Computed values

Crystal	Symmetry	Method	Average distance from the Cu site to its first coordination shell [Å]
Cu6STeCl2	C2	GGA-PBE	2.566